First-principles data

[r²SCAN+rVV10] SiO₂ (amorphous, surface OH: 4.1 nm⁻²), band of the torsion of OH bonded to Si (mixed with the motion of the slab's own bonds; skeletal bend at Si bonded to four O; one mode per cell) at the reacting site before the step O-H* + (O)2Hf(NEtMe)2* → (O)3Hf(NEtMe)* + HNEtMe (earlier: Hf(NEtMe)4 binds at O-H and loses NEtMe as HNEtMe, then the grafted group loses NEtMe as HNEtMe to another O-H), supercell cross-section 1.5 nm² (remark: not checked against measurements; one small patch, and a learned potential made the glass; less sure, as it couples to atoms that were held): IR band intensity per simulation cell (electric field along the surface normal) = 18 km/mol